Calculated properties

- gas-phase reaction SiH2Me2 → SiH2Me + Me: CCSD(T)//PBE0-D3(BJ) bond dissociation enthalpy at 298 K 373.5 kJ/mol
- gas-phase reaction Ta(O)Me3 → Ta(O)Me2 + Me: PBE0-D3(BJ) bond dissociation enthalpy at 298 K 332.5 kJ/mol, reaction entropy at 298 K and 1 bar 154 J/(mol K)
- gas-phase reaction GeCl3(OH) → GeCl2(OH) + Cl: ωB97M(2)//PBE0-D3(BJ) bond dissociation enthalpy at 298 K 382.7 kJ/mol
- gas-phase reaction SiCl2(PMe3) → SiCl2 + PMe3: ωB97M(2)//PBE0-D3(BJ) (remark: not checked against measurements) bond dissociation enthalpy at 298 K 102.0 kJ/mol
- gas-phase reaction AuMe3(C2Me2) → AuMe3 + butyne, C2Me2: 2-butyne, butyne: 2-butyne: r²SCAN-D4//PBE0-D3(BJ) (remark: this method missed its lab check) bond dissociation enthalpy at 298 K 90.0 kJ/mol
- gas-phase reaction RhCp(C2H4)2 → RhCp(C2H4) + C2H4: r²SCAN-D4//PBE0-D3(BJ) (remark: not checked against measurements) bond dissociation enthalpy at 298 K 180.8 kJ/mol
- gas-phase reaction MnCp(CO)2(py) → MnCp(CO)(py) + CO, py: pyridine: PBE0-D3(BJ) (remark: this method missed its lab check; a ground state's spin is unsure) bond dissociation enthalpy at 298 K 153.3 kJ/mol, reaction entropy at 298 K and 1 bar 184 J/(mol K)
- the gas-phase reaction TaCl5(AsH3) → TaCl5 + AsH3: ωB97M-V//PBE0-D3(BJ) (remark: not checked against measurements) bond dissociation enthalpy at 298 K 45.0 kJ/mol, Gibbs energy of reaction at 298 K and 1 bar -1 kJ/mol, Gibbs energy of reaction at 500 K and 1 bar -33 kJ/mol, Gibbs energy of reaction at 700 K and 1 bar -64 kJ/mol
- gas-phase reaction Ti(GeH3)(NMe2)3 → Ti(NMe2)3 + GeH3: PBE0-D3(BJ) (remark: not checked against measurements) bond dissociation enthalpy at 298 K 238.0 kJ/mol, reaction entropy at 298 K and 1 bar 169 J/(mol K)
- gas-phase reaction Hf(NHMe)(OMe)3 → Hf(OMe)3 + NHMe: ωB97M-V//PBE0-D3(BJ) (remark: not checked against measurements) bond dissociation enthalpy at 298 K 396.4 kJ/mol, Gibbs energy of reaction at 298 K and 1 bar 338 kJ/mol, Gibbs energy of reaction at 500 K and 1 bar 295 kJ/mol, Gibbs energy of reaction at 700 K and 1 bar 253 kJ/mol
- gas-phase reaction PMe2(vinyl) → PMe2 + vinyl: PBE0-D3(BJ) (remark: not checked against measurements) bond dissociation enthalpy at 298 K 338.0 kJ/mol, reaction entropy at 298 K and 1 bar 178 J/(mol K)
- the gas-phase reaction RuO3 → RuO2 + O: ωB97M(2)//PBE0-D3(BJ) (remark: not checked against measurements) bond dissociation enthalpy at 298 K 447.0 kJ/mol
- gas-phase reaction TiCpBr3 → TiCpBr2 + Br: CCSD(T)//PBE0-D3(BJ) bond dissociation enthalpy at 298 K 296.1 kJ/mol
- gas-phase reaction BCl(NMe2)2 → B(NMe2)2 + Cl: PBE0-D3(BJ) (remark: not checked against measurements) bond dissociation enthalpy at 298 K 499.4 kJ/mol, reaction entropy at 298 K and 1 bar 145 J/(mol K)
- the gas-phase reaction GaH2(NEtMe) → GaH(NEtMe) + H: r²SCAN-D4//PBE0-D3(BJ) (remark: not checked against measurements) bond dissociation enthalpy at 298 K 330.2 kJ/mol
- gas-phase reaction Co(MeCp)(CO)2 → Co(MeCp)(CO) + CO: r²SCAN-D4//PBE0-D3(BJ) (remark: this method missed its lab check) bond dissociation enthalpy at 298 K 195.8 kJ/mol
- gas-phase reaction GaCl2(acac) → GaCl(acac) + Cl, acac: acetylacetonato: ωB97M-V//PBE0-D3(BJ) (remark: not checked against measurements) bond dissociation enthalpy at 298 K 438.6 kJ/mol, Gibbs energy of reaction at 298 K and 1 bar 395 kJ/mol, Gibbs energy of reaction at 500 K and 1 bar 365 kJ/mol, Gibbs energy of reaction at 700 K and 1 bar 335 kJ/mol
- gas-phase reaction NiCl2(py) → NiCl2 + pyridine, py: pyridine: ωB97M(2)//PBE0-D3(BJ) (remark: this method missed its lab check) bond dissociation enthalpy at 298 K 138.2 kJ/mol
- gas-phase reaction PH2(NEtMe) → PH2 + NEtMe: PBE0-D3(BJ) (remark: not checked against measurements) bond dissociation enthalpy at 298 K 263.1 kJ/mol, reaction entropy at 298 K and 1 bar 177 J/(mol K)
- gas-phase reaction GaHMe2 → GaMe2 + H: ωB97M-V//PBE0-D3(BJ) (remark: not checked against measurements) bond dissociation enthalpy at 298 K 337.3 kJ/mol, Gibbs energy of reaction at 298 K and 1 bar 303 kJ/mol, Gibbs energy of reaction at 500 K and 1 bar 279 kJ/mol, Gibbs energy of reaction at 700 K and 1 bar 254 kJ/mol
- gas-phase reaction SnCl3(acac) → SnCl3 + acac, acac: acetylacetonato: CCSD(T)//PBE0-D3(BJ) (remark: not checked against measurements) bond dissociation enthalpy at 298 K 304.4 kJ/mol
- gas-phase reaction TeH(SH) → TeH + SH: r²SCAN-D4//PBE0-D3(BJ) (remark: not checked against measurements; spin-orbit coupling is treated only roughly) bond dissociation enthalpy at 298 K 208.9 kJ/mol
- gas-phase reaction WBr6 → WBr5 + Br: r²SCAN-D4//PBE0-D3(BJ) (remark: spin-orbit coupling is treated only roughly) bond dissociation enthalpy at 298 K 161.9 kJ/mol
- the gas-phase reaction Ta(NEt)H3 → Ta(NEt)H2 + H: CCSD(T)//PBE0-D3(BJ) (remark: not checked against measurements) bond dissociation enthalpy at 298 K 337.7 kJ/mol
- gas-phase reaction TiCpEt3 → TiCpEt2 + Et: PBE0-D3(BJ) bond dissociation enthalpy at 298 K 196.9 kJ/mol, reaction entropy at 298 K and 1 bar 185 J/(mol K)
- the gas-phase reaction Ru(C2Me2)(CO)4 → Ru(CO)4 + butyne, C2Me2: 2-butyne, butyne: 2-butyne: PBE0-D3(BJ) (remark: this method missed its lab check) bond dissociation enthalpy at 298 K 112.4 kJ/mol, reaction entropy at 298 K and 1 bar 176 J/(mol K)
- the gas-phase reaction Ir(Me-amd)3 → Ir(Me-amd)2 + Me-amd, Me-amd: N,N'-dimethylacetamidinato: ωB97M(2)//PBE0-D3(BJ) (remark: not checked against measurements) bond dissociation enthalpy at 298 K 287.8 kJ/mol
- gas-phase reaction HfCl4 → HfCl3 + Cl: ωB97M-V//PBE0-D3(BJ) (remark: not checked against measurements) bond dissociation enthalpy at 298 K 503.4 kJ/mol, Gibbs energy of reaction at 298 K and 1 bar 461 kJ/mol, Gibbs energy of reaction at 500 K and 1 bar 431 kJ/mol, Gibbs energy of reaction at 700 K and 1 bar 402 kJ/mol
- gas-phase reaction Fe(C6H6)(chd) → Fe(C6H6) + chd, chd: 1,3-cyclohexadiene: r²SCAN-D4//PBE0-D3(BJ) (remark: not checked against measurements; the functionals disagree widely) bond dissociation enthalpy at 298 K 269.5 kJ/mol
- gas-phase reaction BH2(OEt) → BH2 + OEt: ωB97M(2)//PBE0-D3(BJ) (remark: not checked against measurements) bond dissociation enthalpy at 298 K 590.2 kJ/mol
- gas-phase reaction Ru(dmpd)2 → Ru(dmpd) + dmpd, dmpd: 2,4-dimethylpentadienyl: ωB97M(2)//PBE0-D3(BJ) (remark: not checked against measurements; far from the other functionals) bond dissociation enthalpy at 298 K 521.7 kJ/mol
- gas-phase reaction ZnMe(tBu) → ZnMe + tBu: ωB97M(2)//PBE0-D3(BJ) (remark: the same calculation in ωB97M-V missed its lab check) bond dissociation enthalpy at 298 K 259.9 kJ/mol